{"compound": "ZrO₂(001) thin-film capacitor (polar Pca21 phase, SrO-terminated SrVO₃(001) electrodes, short-circuited)", "system": "8 cation planes thick, cubic perovskite SrVO3 strained to fit the film, abrupt single-domain model, polarization counted from cubic fluorite, at the interface that the polarization points away from", "method": "r²SCAN+rVV10", "remark": "not checked against measurements; the electrode is strained by up to 6.3%", "areal density of O(film)–Sr(electrode) contacts [per nm²]": 15.0, "min. contact length (film O to electrode Sr) [angstrom]": 2.46, "mean separation of film O and electrode Sr atoms in contact across the interface [angstrom]": 2.50, "areal density of Zr(film)–Sr(electrode) contacts [per nm²]": 30.0, "min. contact length (film Zr to electrode Sr) [angstrom]": 3.71, "mean separation of film Zr and electrode Sr atoms in contact across the interface [angstrom]": 3.99}